Simulation summary

Co native oxide surface model: wurtzite CoO(0001), 5.7 OH/nm², all bridging, reaction O-H* + HfCp(OMe)3 → O-Hf(C5H5)(OMe)2* + MeOH (HfCp(OMe)3 = (cyclopentadienyl)trimethoxohafnium), 1.40 nm² cell, gas at 10 Pa by transition-state theory on HSE06-D3(BJ)//r2SCAN+rVV10 (remark: not checked against measurements) => E$_{a}$ for desorption of the gaseous product (Arrhenius, 250 °C) 0.50 eV, common logarithm of k$_{des}$ in s⁻¹ for the volatile product at 250 °C 12.2
gaseous LaCp, name: (cyclopentadienyl)lanthanum by r2SCAN-D4//ωB97X-D3(BJ) (remark: not checked against measurements; a ground state's spin is unsure; not a one-electron transition, so may not be a spectrum's first strong band) => IE_v 4.96 eV
Co5 cluster adsorbed on clean RuO$_{2}$(110), lowest form found, unreacted with the surface by PBEsol (remark: the same calculation in r2SCAN+rVV10 missed its lab check; rests on an intact structure that is metastable against reacting with the surface; the slab's magnetism may be an artefact) => energy to split into supported clusters of 3 and 2 atoms 1.70 eV
Ni(CH2CHCH2) adsorbed on Ni/Si-terminated NiSi(111) by optB88-vdW//rev-vdW-DF2 (remark: the same calculation in rev-vdW-DF2 missed its lab check) => E$_{form}$ (ref. Ni(s), CH$_{4}$(g), H$_{2}$(g)) 1.24 eV
amorphous In-Ga-Zn oxide (In:Ga:Zn = 2:1:2), O atom (neighbours Zn at 1.93 Å (which has 4 O), Zn at 1.98 Å (4 O), Zn at 2.00 Å (4 O), In at 2.11 Å (5 O); 2.29 Å from the defect) at an O vacancy (charge +2; the missing O was bonded to 1 Ga and 3 Zn; nearest metals Ga at 1.8 Å, Zn at 2.0 Å, Zn at 2.2 Å, Zn at 2.7 Å and In at 3.6 Å), 1 eV broadening, energy scale calibrated to ZnO's measured peak by LAK with a full core hole on r2SCAN geometries (remark: such values missed their lab check; a learned potential made the glass) => O K-edge absorption onset at a cross section of 0.25 Mb 531.88 eV, centroid energy of the O K-edge absorption spectrum between 528 and 548 eV 538.31 eV, O K-edge XAS peak position (1st of 2 peaks) 533.7 eV, absorption peak position E$_{peak}$ at the O K edge (peak 2 of 2) 537.0 eV
amorphous InGaZnO4 of low density (5.24 g/cm³), O atom (bonded to 2 In and 1 Ga; 3.70 Å from the defect) at interstitial H (charge -1; as a hydroxyl; nearest metals Zn at 2.3 Å, Zn at 2.6 Å, In at 2.9 Å, In at 3.0 Å and In at 3.3 Å) by LAK on r2SCAN geometries (remark: such values missed their lab check; a learned potential made the glass; metals trap two of the electrons, and in HSE06 such forms are almost never as stable as charge +1) => electric quadrupole coupling constant C_Q of the O-17 nucleus 4.16 MHz
Ca+Ti co-substituted GaN in the zinc blende structure (cation site fractions: Ca 25%, Ti 25%), stress-free, one quasi-random Ga24Ca12Ti12N48 cell by r2SCAN+rVV10 => average Bader charge per Ga atom 1.60 e, average Bader charge per Ti atom 2.00 e, average Bader charge per Ca atom 1.44 e, average Bader charge per N atom -1.66 e
Ru(OH)$_{3}$⁻ formation through loss of neutral OH in DEA to gaseous Ru(OH)$_{4}$ by PBE0-D3(BJ)//ωB97X-D3(BJ) (remark: not checked against measurements; a ground state's spin is unsure) => thermochemical threshold E$_{th}$(0 K) 1.52 eV
zinc-blende GaAs (F-43m), N on As's site next to a vacancy of As, charge -1, atom: As with 4 Ga at 2.43 to 2.54 Å, 3.9 Å from the defect by PBEsol ΔSCF on r2SCAN geometries (remark: such values missed their lab check; one k-point can split like atoms by about 0.3 eV) => As 3d core-level shift relative to the perfect crystal -0.41 eV
gaseous FeCpH(CO)2, name: dicarbonyl(cyclopentadienyl)hydridoiron by r2SCAN-D4//ωB97X-D3(BJ) (remark: not checked against measurements) => IE_v 8.01 eV, adiabatic IP 7.69 eV, VDE of the anion 0.84 eV
the reaction CH3NHCHCH* → CH3NCHCH* + H* on Co/Si-terminated CoSi(100) by optB88-vdW//rev-vdW-DF2 (remark: the same calculation in rev-vdW-DF2 missed its lab check) => E$_{a}$ from the adsorbed reactant 0.80 eV
anatase TiO2 with 1 Er for Ti and 1 Ta for Ti in 8 formula units, lowest arrangement found, stress-free, space group P1, the ideal anatase cell's axes a ≤ b by LDA (remark: the same calculation in PBEsol on the r2SCAN+rVV10 structure missed its lab check) => high-frequency dielectric constant along a 6.24, ε$_{∞}$ along b 6.11, cc component of the high-frequency dielectric tensor ε$_{∞}$ 5.51